Simulation summary

When Ni at the Σ5 (210)[001] symmetric tilt grain boundary in fcc Al (interstitial, 1.12 solute atoms per nm²) is calculated with r2SCAN + Landauer transport (remark: this method missed its lab check on pure metals' clean boundaries; may not be converged), the change in specific resistance relative to the clean grain boundary is 0.026 fΩ m², the specific resistance (resistance × area) is 0.463 fΩ m², the average probability of electron reflection is 39.5 % and the Landauer conductance per unit area is 0.8543 ×10¹⁵ S/m². We ran PBEsol + spin-orbit coupling + Landauer transport on Si at the Σ13 (431) symmetric tilt boundary with a [-111] tilt axis in bcc tungsten (occupying W lattice sites, 0.98 solutes per nm²) (remark: the same calculation in r2SCAN missed its lab check on pure metals' clean boundaries; the functionals differ widely on the added resistance; may not be converged) and found that its change in specific resistance relative to the clean grain boundary is 0.060 fΩ m², its specific resistance (resistance × area) is 1.61 fΩ m², its average probability of electron reflection is 55.2 % and its Landauer conductance per unit area is 0.3439 ×10¹⁵ S/m².